Calculated properties

- amorphous SiO₂ surface with 4.1 OH groups per nm², band of the Si-O stretch of OH bonded to Si (mixed with the motion of the slab's own bonds; the lower in wavenumber of 2 such; one mode per cell) at the reacting site before the step O-H* + O-HfI3* → (O)2HfI2* + HI (earlier: HfI4 binds at O-H and loses I as HI), cell area 1.5 nm²: DFT-PBEsol (remark: not checked against measurements; one small patch, and a learned potential made the glass) infrared intensity per cell for polarization perpendicular to the surface 24 km/mol
- β-Si₃N₄(0001) with 6.0 NH₂/nm² and 6.0 NH/nm², band of the Hf-N stretch of NH2 bonded to Hf (mixed with the rock of NH2 bonded to Hf and Si; one mode per cell) at the reacting site after the step N-HfCl3* + NH3 → N-HfCl2(NH2)* + HCl (earlier: HfCl4 binds at N-H and loses Cl as HCl), cell area 1.5 nm²: DFT-PBEsol (remark: not checked against measurements; the product may have lower forms; less sure, as it couples to atoms that were held; rough, from few k-points) integrated IR absorption intensity per cell, summed over both in-plane polarisations 200 km/mol
- bare Ru(0001) surface, band of the C-H stretch of CH3 bonded to C (the lower in wavenumber of 2 such; 2 modes per cell) at the reacting site after the step SiH3(NiPr2) → SiH3* + NiPr2*, cell area 1.0 nm²: r²SCAN+rVV10 (remark: not checked against measurements; the product may have lower forms) infrared intensity per cell for polarization perpendicular to the surface 13 km/mol
- amorphous InGaZnO₄ surface with 6.9 OH groups per nm², band of the symmetric C-H stretch of CH3 bonded to C (3 modes per cell) at the reacting site before the step O-H* + O-SiH2(NHtBu)* → (O)2SiH2* + tBuNH2 (earlier: SiH2(NHtBu)2 binds at O-H and loses NHtBu as tBuNH2), cell area 1.2 nm²: rev-vdW-DF2 (remark: not checked against measurements; one small patch, and a learned potential made the glass) infrared intensity per cell for polarization perpendicular to the surface 9.2 km/mol
- HfO₂(1̄11) (monoclinic, clean surface), band of the Hf-Cl stretch of Cl bonded to Hf (one mode per cell) at the reacting site before the step HfCl3* → HfCl2* + Cl* (earlier: HfCl4 dissociates at its bond to Cl), cell area 1.3 nm²: DFT-PBEsol (remark: not checked against measurements) infrared intensity per cell for polarization perpendicular to the surface 31 km/mol
- dimerized Si(100)-(2×1) slab with one Si–NH₂ and one Si–H bond per dimer (all Si–NH₂ on the same side of the row), band of the bend of SiH bonded to three Si (4 modes per cell) at the reacting site after the step N-H* + MoO2Cl2 → N-MoO2Cl* + HCl, cell area 1.2 nm²: rev-vdW-DF2 (remark: not checked against measurements; the product may have lower forms) infrared intensity per cell for polarization perpendicular to the surface 3.4 km/mol
- bare Ir(111) surface, band of the in-plane vibration of H bonded to three Ir (the highest in wavenumber of 3 such; 2 modes per cell) at the reacting site after the step SiH3* → SiH2* + H* (earlier: SiH4 dissociates at its bond to H), cell area 1.0 nm²: DFT-PBEsol (remark: not checked against measurements; one H had left the Si atom beforehand, which the equation doesn't show; the product may have lower forms) infrared intensity per cell for polarization perpendicular to the surface 1.9 km/mol
- hydroxylated α-Al₂O₃(0001) with a bridging OH density of 15.3 nm⁻², band of the O-H stretch of hydrogen-bonded OH bonded to two Al (the higher in wavenumber of 2 such; 3 modes per cell) at the reacting site after the step O-H* + Si(nPr)Cl3 → O-Si(nPr)Cl2* + HCl, cell area 1.4 nm²: rev-vdW-DF2 (remark: not checked against measurements; the product may have lower forms) infrared intensity per cell for polarization perpendicular to the surface 210 km/mol